formula  symmetry  theory  B<sub>0</sub> [GPa]
tetragonal HfNbMn<sub>2</sub>  P4/mmm  DFT-PBEsol  204
cubic Cd<sub>3</sub>GeN  Pm-3m  DFT-PBEsol  83
Ag3NbSe4  P-43m  PET-OMat-S (machine-learned potential)  22
Sr6SiGeO2  Imm2  MACE-MPA-0+D3(BJ) (machine-learned potential)  56
rhombohedral CaTaN<sub>2</sub>  R-3m  PET-MAD-S 1.6 (machine-learned potential)  208
tetragonal YPd<sub>6</sub>Zn  P4/mmm  DFT-PBEsol  161
tetragonal Li<sub>2</sub>HgGeTe<sub>4</sub>  I-42m  SevenNet-0 (machine-learned potential)  23
rhombohedral KTlPb<sub>2</sub>Br<sub>6</sub>  R3  MACE-MPA-0 (machine-learned potential)  18
monoclinic TiMo<sub>2</sub>CN<sub>2</sub>  Cm  SevenNet-l3i5 (machine-learned potential)  261
Sr2PtSe  R-3m  PET-MAD-S 1.6+D3(BJ) (machine-learned potential)  46
MgAl2SnO6  R3  DFT-PBEsol  192
cubic Ba<sub>2</sub>ScHfO<sub>6</sub>  Fm-3m  SevenNet-l3i5 (machine-learned potential)  137